compound & symmetry & system & theory & remark & substitution energy [eV] \\
\hline
Sc$_3$In$_2$GaN$_6$ & P$\bar{3}$m1 & substitutional carbon impurity at the nitrogen site (next to 3 Ga and 3 In), 1 in 18 & PBEsol & - & 3.14 \\
Nb$_{14}$VSn & P4/mmm & substitutional tantalum impurity at the niobium site (site 3 of 5), 1 in 28 & r2SCAN & - & 0.07 \\
Ti$_2$InN MAX phase & - & substitutional iron impurity at the titanium site, 1 in 16 & SevenNet-0 (machine-learned potential) & - & 2.20 \\
zinc-blende ZnTe & - & substitutional tin impurity at the zinc site, 1 in 16 & r2SCAN+rVV10 & - & 1.96 \\
bcc elemental sodium & - & substitutional cadmium dopant, 1 in 32 & HSE06 & - & 0.01 \\
T′-lanthanum copper oxide & I4/mmm & substitutional selenium impurity at the oxygen site (4-fold site), 1 in 20 & PBEsol & - & 5.46 \\
Sc$_2$RuAgC & P4/mmm & substitutional iron impurity at the ruthenium site, 1 in 6 & r2SCAN & - & 0.48 \\
Fe$_3$Al$_2$Si$_3$ & P$\bar{1}$ & substitutional tungsten impurity at the iron site (8-fold site), 1 in 12 & vdW-DF-cx & doubtful: it includes the strain energy of another functional's geometry & 1.50 \\
VRuFePt & Pmmm & substitutional gold impurity at the platinum site, 1 in 8 & MACE-MPA-0 (machine-learned potential) & - & 1.27 \\
In$_7$P$_2$As$_2$Sb$_3$ & I$\bar{4}$m2 & substitutional sulfur impurity at the antimony site (site 1 of 2), 1 in 6 & BLYP+D3 & doubtful: it includes the strain energy of another functional's geometry & -0.55 \\
LaAgIn$_5$ & P4/mmm & substitutional strontium impurity at the lanthanum site, 1 in 4 & MACE-MPA-0 (machine-learned potential) & - & 0.67 \\
wolframite-type scandium orthotantalate & - & substitutional silver impurity at the scandium site, 1 in 4 & r2SCAN & - & 10.83 \\